We ran DFT-HSE06 on the silicon–magnesium complex (SiZn–MgZn) in wurtzite zinc(II) oxide [P6₃mc, #186] and found that its binding energy (positive if they attract) (Mg_Zn(0) + Si_Zn(+2) → Mg_Zn–Si_Zn(+2)) is -0.01 eV.